Calculated properties

When Sc on Ga's site next to interstitial F in wurtzite GaN in P63mc (charge 0, spin 1/2, about Cs symmetry, nucleus: Ga with 4 N at 1.89 to 1.96 Å, 1.89 Å from the atom with the most spin) is calculated with HSE06 (remark: this charge is never the stable one), the ⁶⁹Ga quadrupole coupling constant is 17.9 MHz, the ηQ is 0.34, the site spin magnetisation (Voronoi-cell integration) is -0.003 electrons, the s-projected spin magnetization within the atom's PAW sphere is -0.006 electrons, the p contribution to the site's PAW-sphere spin magnetisation is -0.009 electrons and the d contribution to the site's PAW-sphere spin magnetisation is 0.011 electrons.

When an In dopant on a Ga site next to a Zn dopant on a Ga site (InGa–ZnGa) in monoclinic gallium sesquioxide (charge 0, spin 1/2, on the Ga site with 4 O at a mean 1.84 Å and the Ga site with 6 O at a mean 2.00 Å, about Cs symmetry, nucleus: Ga with 4 O at 1.83 to 1.87 Å, 4.44 Å from the atom with the most spin, mean of 2 alike) is calculated with DD-PBE0 on HSE06 geometries (remark: the sign means little, as η is near 1), the ⁶⁹Ga quadrupole coupling constant is -15.2 MHz.